Sn3TeSe5 (space group R3), -1.5% biaxial strain in the (0001) plane by rVV10 → volume 27.8 Å³ per atom
AgHf4C2S (space group P-6m2) by GGA-PBEsol → formation energy -0.98 eV per atom
CdNaP (space group P63/mmc) by GGA-PBEsol → incompressibility 36 GPa
Ta2MoWC2 (space group P3m1) by DFT-LDA (remark: doubtful: it includes the strain energy of another functional's geometry) → formation energy -0.36 eV per atom
GaLi2BSe4 (space group I-4) by MACE-MPA-0 (machine-learned potential) (remark: without LO-TO splitting) → highest-frequency Γ mode without LO–TO splitting 522 1/cm
Cd2AgSc (space group Fm-3m) by GGA-PBEsol → elastic stiffness constant C44 72.05 GPa, Hill-averaged Poisson ratio 0.342
SrBaO4 (space group Cmmm) by r²SCAN+D4 → electron effective mass 0.59 m_0
NbLa2NaO6 (space group R3) by HSE → G_VRH 46.89 GPa, VRH Young's modulus 114.1 GPa, elastic stiffness constant C11 179.8 GPa, elastic stiffness constant C12 76.49 GPa, elastic stiffness constant C13 24.59 GPa, elastic stiffness constant C33 74.26 GPa
Nb2TaSi2 (space group P4/mbm) by GGA-PBEsol → e-ph resistivity at 300 K (I ∥ ab) 38.36 μΩ cm, phonon-induced electrical resistivity in the c direction at 300 K 78.77 μΩ cm, e-ph coupling constant 0.734, mean free path of electrons at 300 K 3.023 nm
Ti2Ta2GeSi (space group P4mm) by GGA-PBEsol → bulk resistivity × MFP, c direction 27.73 10⁻¹⁶ Ω m², Hill-averaged Poisson ratio 0.308
diamond (carbon), -1.5% biaxial strain in the (110) plane by HSE → calculated direct band gap 6.784 eV; vs experiment: unstrained C (diamond, Fd-3m): smallest direct gap 7.02 eV (single crystal, 295 K, type IIb, optical)
BiTaLi2O6 (space group R3), +1% biaxial strain in the (0001) plane by GGA-PBEsol → volume 11.2 Å³ per atom